Computed values

Formula & Space group & System & Functional & Remark & Top optical phonon [cm⁻¹] \\
\hline
RuAl2 & I4/mmm & +0.5% biaxial strain in the (001) plane & MACE-MPA-0 (machine-learned potential) & without LO-TO splitting & 416 \\